Computed values

individual Ru adatom at the Pd(111) B-step with triangular microfacets by DFT-PBEsol (remark: the adatom is metastable, as it's lower once it enters or rearranges the surface) -> distance to the nearest Pd atom at the step's foot 2.50 Å, Bader net atomic charge at the bottom of the step 0.34 e, magnitude of the Hirshfeld spin moment at the step's foot 2.33 μ_B